Simulation summary

Calculations on the gas-phase dissociative electron attachment e⁻ + SiEt3 → SiEt2⁻ + C2H5 with r²SCAN-D4//ωB97X-D3(BJ) (remark: not checked against measurements) yield a 0 K thermochemical threshold energy of 1.81 eV.
Calculations on the elementary step SiHF* → SiF* + H* on the Ni-terminated (100) surface of δ-Ni2Si (axes b < a < c) with RPBE//rev-vdW-DF2 yield an energy barrier for the surface reaction from the adsorbed initial state of 0.23 eV.
With DFT-HSE06, we obtain for W substituting for Sn (WSn) in rutile SnO2 (in the q = +2 charge state) a tungsten–oxygen distance for the 4 closest oxygen neighbors of 1.92 Å, a stretching force constant between tungsten and each of its 4 nearest oxygen atoms of 9.4 eV/Å², a 5th to 6th shortest W–O interatomic distance of 1.95 Å and a bond-stretching force constant k between W and its 5th through 6th closest O atoms of 6.5 eV/Å².
Calculations on Ge substituting for one Si atom in the top layer of the Ni/Si-terminated NiSi(111) surface (b < a < c setting) with r²SCAN+rVV10 on rescaled rev-vdW-DF2 geometries (remark: the same calculation in rev-vdW-DF2 missed its lab check on pure metals) yield a Ge-for-Si substitution energy vs. solid germanium and silicon of -0.09 eV and a segregation energy relative to the equivalent site 4.9 Å below the surface (negative if this site is favored) of -0.56 eV.
Calculations on gaseous NFCl⁻ (triplet, in loosely held pieces, anion of: chlorofluoronitrogen) with ωB97X-D3(BJ) (remark: a ground state's spin is unsure) yield a Hirshfeld charge of the nitrogen atom of -0.06 e, a Hirshfeld charge of the fluorine atom of -0.05 e, a Hirshfeld charge of the chlorine atom of -0.89 e, a N Hirshfeld spin population of 1.69, a F Hirshfeld spin population of 0.26 and a Cl Hirshfeld spin population of 0.06.
Calculations on B at an interstitial site (B_{i}) in alpha-Sb2Te3 (atoms exchanged with reservoirs of the pure elements) with DFT-HSE06 (remark: an unsure finite-size correction; a lower state may be missing; not checked against measurements) yield a midgap formation energy of 2.19 eV, an equilibrium charge state for a mid-gap Fermi level of 1 e, an energy of formation for net charge +3 with the electron chemical potential at the VBM of 1.80 eV and an energy of formation for net charge +1 with the electron chemical potential at the VBM of 1.97 eV.
Calculations on [Ga(H2PO4)(H2O)5]2+ in water (octahedral, singlet, ligand bound by 1 phosphoryl O, protonated at phosphoryl O ×2; ligand, in any protonation state: phosphate) with B3LYP-D4/C-PCM with no outer waters yield a highest harmonic frequency of 3792 1/cm.
With DFT-PBEsol, we obtain for Ce-substituted Pca2₁ ZrO2, 6.25% of cation sites ((111) film, +1% biaxial strain, Zr30Ce2O64 SQS cell, single domain, axis 1 = long axis, axis 3 ∥ P (fluorite reference)) (remark: not checked against measurements) an elastic modulus C44 of 76 GPa, an elastic modulus C55 of 71 GPa and an elastic modulus C66 of 106 GPa.